Simulation summary

Crystal	Space group	Case	Functional	Result
Y2AgS	Cmcm	-	DFT (r2SCAN)	ρ_calc 5.72 g/cm³; signed distance to the hull of all other phases (positive above) 4 meV atom⁻¹; cohesion energy 4.81 eV per atom; electronic density of states at the Fermi level N(EF) 0.49 per eV per atom
hafnium carbodiimide	Pbcn	-	hybrid DFT (HSE06)	computed direct band gap 4.16 eV; computed Eg (with SOC) 4.12 eV
AgZn2InTe4	I-4	-	hybrid DFT (HSE06)	E_form -0.5 eV per atom
Ag8Hg3Ge4WO16	P1	-	DFT (r2SCAN)	ρ_calc 7.55 g/cm³; signed distance to the hull of all other phases (positive above) 218 meV atom⁻¹; cohesion energy 3.78 eV per atom
(1 0 5) Pd2Ag2Al surface	I4/mmm	-	DFT (PBEsol)	γ_surf 1.4 J/m^2
Mg3Rh4As	I4/mmm	-	DFT (r2SCAN)	ρ_calc 8.14 g/cm³; signed distance to the hull of all other phases (positive above) 3 meV atom⁻¹; cohesion energy 4.31 eV per atom; electronic density of states at the Fermi level N(EF) 0.20 per eV per atom
defect chalcopyrite CdAl2Te4	-	-	DFT (r2SCAN)	E_form -0.6 eV per atom
Cu4CdZnSn2S8	P-42m	-	DFT (r2SCAN)	ρ_calc 4.69 g/cm³; signed distance to the hull of all other phases (positive above) 10 meV atom⁻¹; cohesion energy 3.55 eV per atom
(0 0 1) La3Ti2N6 surface	I4/mmm	-	DFT (r2SCAN)	electron work function 3.7 eV
ScNiSi3	Cmmm	-	r²SCAN+rVV10	E_form -0.7 eV per atom
(11-21) BaNi2Al3 surface	P6/mmm	without spin polarization	DFT (r2SCAN)	γ_surf 0.6 J/m^2
calcite-type indium borate	-	-	DFT (r2SCAN)	rigidity modulus 77 GPa; Young modulus 202 GPa